{"compound": "HgNa2SiSe4", "space_group": "I-42m, No. 121", "method": "r2SCAN+rVV10", "density [g/cm³]": 5.20, "energy above competing phases [meV/atom]": 27, "cohesive energy [eV/atom]": 3.12}
{"compound": "Mo3N2", "space_group": "R-3m, No. 166", "system": "single silver impurity atom", "method": "DFT (r2SCAN)", "heat of solution of Ag [eV]": 2.26, "heat of solution of Ag at saturation [eV]": 2.26, "change of volume by one atom of Ag [Å³]": 1.7}
{"compound": "WCrBa2O6", "space_group": "I4/mmm, No. 139", "system": "(100) facet, on: cation", "method": "r2SCAN+U", "adsorption energy of CO on a metal or metalloid ion [eV]": -1.00}
{"compound": "Ir2MnTi", "space_group": "P4/mmm, No. 123", "method": "DFT (r2SCAN)", "volume [Å³/atom]": 14.3}
{"compound": "Ag2GeSeS2", "space_group": "Cmc21", "method": "a fit to the RPA's screening (on r2SCAN's bands)", "inverse range of the screening [Å⁻¹]": 1.23}
{"compound": "LaLi2Ge2", "space_group": "I4/mmm, No. 139", "system": "(112) facet", "method": "DFT (r2SCAN)", "adsorption energy of whole NH3 in r2SCAN [eV]": -0.78}
{"compound": "Li2TeI6", "space_group": "R-3", "method": "r2SCAN+D4", "net moment [μB/atom]": 0.00}
{"compound": "Nb3Sr2LiO10", "space_group": "I-4m2, No. 119", "method": "DFT (r2SCAN)", "density [g/cm³]": 4.82, "energy above competing phases [meV/atom]": 38, "cohesive energy [eV/atom]": 6.35}
{"compound": "V2Ti4Ge5", "space_group": "Ibam, No. 72", "method": "DFT (r2SCAN)", "bulk modulus [GPa]": 154}
{"compound": "In3HgIr", "space_group": "Pm-3m, No. 221", "method": "DFT (r2SCAN)", "net moment [μB/atom]": 0.00}
{"compound": "Ta2TiN4", "space_group": "Cmcm, No. 63", "method": "DFT (r2SCAN)", "remark": "the magnetic order is undecided", "largest atomic moment [μB]": 0.06, "magnetisation [T]": 0.02, "size of the spin polarisation at Fermi level [%]": 35, "lead of parallel spins over the best other order [meV per magnetic atom]": 1}
{"compound": "HfZrC2", "space_group": "R-3m", "method": "DFT (r2SCAN)", "density [g/cm³]": 9.54, "energy above competing phases [meV/atom]": 2, "cohesive energy [eV/atom]": 7.86, "states at Fermi level [per eV per atom]": 0.12}